{"formula": "diamond cubic Si", "sg": "Fd-3m", "case": "substitutional Au, q = -1", "xc": "r2SCAN", "remark": "rough, as its electronic state depends on the k-points; sensitive to a small gap between the defect's levels", "harmonic gold–silicon stretch constant for the 3 closest silicon atoms [eV/Å²]": 7.0, "bond-stretching force constant k between Au and its 4th closest Si atom [eV/Å²]": 6.5}